Simulation summary

formula, space group, functional, remark, energy of formation [eV/atom], experimental value
GaPdLa₂, P4/mmm, r2SCAN meta-GGA, -, -0.69, -
MoKCs₂Br₄Cl₂, I4/mmm, DFT-LDA, doubtful: it includes the strain energy of another functional's geometry, -1.57, -
Si₃Ge₂Sn, I4̄m2, HSE06 hybrid DFT, -, 0.07, -
InAuSc, P6₃/mmc, r2SCAN meta-GGA, -, -0.70, -
CsCl-type CdLu, -, r2SCAN meta-GGA, -, -0.33, -
Al₂GaIn₃N₃AsP₂, P1, PET-OMat-S (machine-learned potential), -, -0.17, -
TaHfSe, P4/nmm, vdW-DF3-opt2, doubtful: it includes the strain energy of another functional's geometry, -0.79, -
InZnAgSe₃, Cm, SevenNet-0 (machine-learned potential), -, -0.51, -
PbSn₂Pd₉, P3̄m1, DFT (PBEsol), -, -0.47, -
Pd₄MoW, P4/mmm, HSE06 hybrid DFT, doubtful: it includes the strain energy of another functional's geometry, -0.08, -
Hf2ZrSeTe5, P3m1, rVV10, -, -0.87, -
Y₈Ca, I4/mmm, BEEF-vdW, doubtful: it includes the strain energy of another functional's geometry, 0.07, -
Ga₃InBa₂O₈, R3̄m, r2SCAN+D4, doubtful: it includes the strain energy of another functional's geometry, -2.17, -
BiYAl₂O₆, Cm, WC, doubtful: it includes the strain energy of another functional's geometry, -2.73, -
CuNi₃Co₃, R3m, SevenNet-0 (machine-learned potential), -, 0.04, -
Mo₃TaC₄, Pm3̄m, DFT (PBEsol), -, -0.11, -
WNbTa₂C₂, P3m1, OFR2, doubtful: it includes the strain energy of another functional's geometry, -0.51, -
Cu₄Sr₄Si₃Ge₅, Cm, DFT (PBEsol), -, -0.44, -
Cd₂MgS₂Te, P3m1, PET-MAD-S 1.6 (machine-learned potential), -, -0.94, -
Hf₂CSe, R3m, r2SCAN meta-GGA, -, -1.32, -
Co₈Ru, I4/mmm, DFT (PBEsol), -, 0.10, -
ZnRuNi₅Hf, Amm2, r2SCAN meta-GGA, -, -0.15, -
CuP₂, P2₁/c, MACE-MPA-0 (machine-learned potential), -, -0.12, "formation enthalpy -121 kJ/mol, or -0.418 eV/atom (298 K)"
SnHgCu₂Te₄, I4̄2m, revTPSS, doubtful: it includes the strain energy of another functional's geometry, -0.06, -